First-principles data

Formula  Space group  Functional  Electrons per atom (filled shells, In 5p)  Electrons per atom (filled shells, Cl 3p)  Band centre from the valence band top (filled shells, Cl 3p) [eV]
CsMnInCl₄  P2₁/m  r2SCAN+U+rVV10  0.9  5.6  -2.62